Calculated properties

crystal	space group	system	theory	remark	result
reactant complex of the gas-phase silylation Ni(tmeda)Cl2 + SiHCl3 → Ni(SiCl3)(tmeda)Cl + HCl	-	triplet; tmeda: tetramethylethylenediamine	ωB97X-D3(BJ)	-	relative entropy at 298 K and 1 bar (vs. separated reactants) -167.6 J/(mol K); Hirshfeld group charge Q of the atoms originating from the first reactant 0.00 e; summed atomic spin populations Σρ_spin of the reactant 1 fragment 1.99
zinc telluride (ZnTe)	F$\bar{4}$3m	(1 0 0) surface, relaxed 1×1 slab with Zn and Te terminations, thickness 18.3 Å, interlayer spacing at the cut 1.53 Å, Zn-terminated face, Zn at a depth of 1.76 Å from the outermost atom	r2SCAN meta-GGA	the clean faces are a reconstruction, which may need heat to form; may depend on the slab's thickness	z − z$_{bulk}$ (z along the outward surface normal) 0.09 Å; lateral atomic relaxation from the bulk-truncated position 0.05 Å; Bader charge 0.53 e; nearest Zn–Te separation 2.674 Å